Calculated properties

Formula  Space group  Case  Theory  Result
CaNiCo2O6  Cm  -  r²SCANh  r²SCANh bandgap Eg 2.25 eV
Li2SiN4S  I-4  temperature: 300  Boltzmann equation in r²SCAN  directionally averaged lattice contribution to the thermal conductivity at 300 K (DFT, r2SCAN) 36.6 W/m-K; minimum over directions of the lattice thermal conductivity κl at 300 K from r2SCAN Boltzmann transport 34.38 W/m-K; lattice thermal conductivity anisotropy ratio κ_max/κ_min at 300 K (BTE, r2SCAN) 1.19; r2SCAN BTE mode-averaged phonon linewidth normalized by frequency at 300 K 0.57 %; proportion of κL due to wave-like phonon tunnelling at 300 K (Boltzmann equation, r2SCAN) 0.63 %
VHfP  Pnma  -  r2SCAN  shear modulus μ 122 GPa; Young's modulus E 303 GPa
NbTiCrO6  P-42_1m  -  r2SCAN  formation energy per atom -2.91 eV per atom
Sn4As  R-3m  -  optB86b-vdW  net spin moment 0.00 Bohr magnetons per atom
AgIrMg2  Fm-3m  -  r2SCAN  volume 16.0 Å3/atom
Ag3AuIn2Ga2Te8  P-4  -  HSE06  calculated energy gap 0.88 eV
MnGe2O6  P4_2/mnm  start: r²SCAN  spin-polarised G0W0@r²SCAN (with PBEsol+U's spin-orbit coupling added)  r2SCAN+G0W0 band gap with SOC 3.29 eV; conduction band edge spin splitting (r2SCAN+G0W0 with SOC) 0.00 eV; E(lowest empty d) − E_CBM (G₀W₀/r²SCAN + SOC) 0.00 eV
Al2MgAs2Se  Pmn2_1  -  r²SCAN+rVV10  volume 23.7 Å3/atom
MoCrO6  P2_1/c  -  r2SCAN  volume 15.1 Å3/atom
Sr2CoSbO6  P-1  -  r²SCAN+U  volume 12.4 Å3/atom
rock-salt YTe  Fm-3m  -  LDA  net spin moment 0.00 Bohr magnetons per atom